Computed values

crystal & symmetry & case & method & remark & result \\
\hline
TiNi6Ga & P4/mmm & +1.8% shear strain between [100] and [001] & r2SCAN+SOC & - & density of states N(E) averaged over approximately EF ± 0.2 eV 0.765 states/eV per atom \\
W4Mo3 & R-3m & - & PBEsol & - & density of states N(E) averaged over approximately EF ± 0.2 eV 0.512 states/eV per atom \\
ReMo2S3Se3 & P3m1 & - & v2-sregTM & - & density of states N(E) averaged over approximately EF ± 0.2 eV 0.456 states/eV per atom \\
Fe2Ga2S5 & P-3m1 & - & r2SCAN+rVV10 & not the ground state; doubtful: the cell isn't fully relaxed & density of states N(E) averaged over approximately EF ± 0.2 eV 0.591 states/eV per atom; spin polarization near EF -99.99 % \\